Calculated properties

Si(100)-(2×1) with H-Si-Si-H surface dimers (one H per dimer atom), reaction Si-H* + Ru(acac)2(CO)2 → Si-Ru(acac)(CO)2* + Hacac (Ru(acac)2(CO)2 = bis(acetylacetonato)dicarbonylruthenium), 2.36 nm² supercell; r²SCAN+rVV10; final-state (FS) bond length of the new Ru–Si bond: 2.37 Å
amorphous HfO2 with 6.7 OH per nm², reaction C2H5* + H2O → C2H6O + H* at a full inhibitor layer of iodoethane (bound by EtI → C2H5* + I*; 1.7 per nm²), 1.19 nm² cell, gas at 10 Pa; transition-state theory on r²SCAN+rVV10 (remark: this method missed its lab check on layers' densities and losses; one patch of a glass that a learned potential made); kB T² d ln k/dT for the reaction from the adsorbed state at 250 °C: 1.96 eV; log10 A (s⁻¹), reaction from the adsorbed state, 250 °C: 12.5; log10(k/s⁻¹) from the adsorbed state at 250 °C: -6.4; log10(k_rev/s⁻¹) at 250 °C: -5.6; log10 γ (γ = reaction probability per collision) at 250 °C: -15.1
clean (100)-oriented TiN surface, tricarbonyl(trimethylenemethane)ruthenium adsorbed on a full inhibitor layer of iodoethane (bound by EtI → C2H5* + I*; 1.7 per nm²), 1.78 nm² periodic slab, gas held at 10 Pa; transition-state theory on rev-vdW-DF2//r²SCAN+rVV10 (remark: not checked against measurements; its electronic state is in doubt; with estimated vibrations); log10 of the equilibrium site occupancy (fraction of sites) by the intact molecule at 250 °C, neglecting reactions: -4.8
bare Ru(0001), H2 adsorbed on a full inhibitor layer of isopropanol (bound by iPrOH → C3H7O* + ½ H2; 3.8 per nm²), 1.57 nm² cell, gas at 10 Pa; transition-state theory on r²SCAN+rVV10 (remark: this method missed its lab check on layers' densities and losses; the adsorbed molecule has a nearly broken bond); log10 of the equilibrium site occupancy (fraction of sites) by the intact molecule at 250 °C, neglecting reactions: -5.7
SiOCH model surface of methylated a-SiO2 (2.8 Si-CH3/nm², 1.4 OH/nm²), reaction O-H* + Ru(tmm)(CO)3 → O-Ru(CO)3(tmm·H)* (Ru(tmm)(CO)3 = tricarbonyl(trimethylenemethane)ruthenium) at a full inhibitor layer of (tert-butyl)(dimethylamino)dimethylsilane (bound by SiMe2(tBu)(NMe2) + H* → SiC6H15* + C2H7N; 0.7 per nm²), 1.45 nm² supercell; rev-vdW-DF2//r²SCAN+rVV10 (remark: not checked against measurements; one patch of a glass that a learned potential made; the slab may have a lower form); ΔE‡ relative to the separated reactants: 1.31 eV; Ea from the adsorbed state: 1.83 eV; ΔETS, inhibited minus uninhibited surface, each at its best site: 0.85 eV; reaction energy from the separated reactants to the adsorbed products: 0.44 eV
amorphous Si3N4 film surface with NH2 and NH site densities of 4.3 and 4.3 nm⁻², respectively, tetrakis(dimethylamido)hafnium adsorbed on a full inhibitor layer of (3-aminopropyl)triethoxysilane (bound by APTES → SiC9H22NO3* + H*; 1.7 per nm²), less one molecule per cell,, 1.16 nm² periodic slab, gas held at 10 Pa; transition-state theory on ωB97M-V//r²SCAN+rVV10 (remark: not checked against measurements; one patch of a glass that a learned potential made; the slab has a lower form; with estimated vibrations); log10 of the equilibrium site occupancy (fraction of sites) by the intact molecule at 250 °C, neglecting reactions: -9.0
bare (111) face of copper, reaction Hf(MeCp)2Me2 → Hf(MeCp)2Me* + Me* (Hf(MeCp)2Me2 = dimethylbis(methylcyclopentadienyl)hafnium), 1.48 nm² periodic slab, gas held at 10 Pa; transition-state theory on rev-vdW-DF2//r²SCAN+rVV10 (remark: this method missed its lab check on sticking probabilities; the product can fall back, so it assumes a further step that takes 1 s); log10 of net reaction events per site per second at 150 °C, disregarding competing reactions: -6.8; log10 of net reaction events per site per second at 250 °C, disregarding competing reactions: -8.2; log10 of net reaction events per site per second at 350 °C, disregarding competing reactions: -9.1; log10 of net reaction events per site per second at 450 °C, disregarding competing reactions: -9.8
bare (110) face of tungsten, bis(acetylacetonato)dioxomolybdenum adsorbed on a full inhibitor layer of aniline (bound by aniline → C6H6N* + ½ H2; 2.7 per nm²), 1.48 nm² supercell; optB88-vdW//r²SCAN+rVV10 (remark: not checked against measurements); adsorption energy for molecular (undissociated) adsorption, negative if favorable: -2.66 eV
hydroxylated monoclinic ZrO2(-111) facet bearing 4.5 bridging OH groups per square nanometer, reaction Zr(NMe2)4 → Zr(NMe2)3* + NMe2* (Zr(NMe2)4 = tetrakis(dimethylamido)zirconium) at a full inhibitor layer of aniline (bound by aniline + OH* → C6H6N* + H2O; 2.3 per nm²), less one molecule per cell,, 1.33 nm² supercell; rev-vdW-DF2//r²SCAN+rVV10 (remark: not checked against measurements; other bonds change too); reaction energy from the separated reactants to the adsorbed products: -2.17 eV
a-WO3 with 4.1 OH/nm² (W native oxide model), reaction O-H* + MoO2Cl2 → O-MoO2Cl* + HCl at a full inhibitor layer of trimethoxy(propyl)silane (bound by Si(nPr)(OMe)3 + H* → SiC5H13O2* + CH4O; 2.0 per nm²), less one molecule per cell,, 1.46 nm² periodic slab, gas held at 10 Pa; transition-state theory on HSE06-D3(BJ)//r²SCAN+rVV10 (remark: not checked against measurements; from a constrained structure, not a true saddle; one patch of a glass that a learned potential made; the separated products may be too high; with estimated vibrations); log10 of net reaction events per site per second at 250 °C, disregarding competing reactions: 3.8; log10 of net reaction events per site per second at 400 °C, disregarding competing reactions: 2.9; log10 of net reaction events per site per second at 550 °C, disregarding competing reactions: 2.3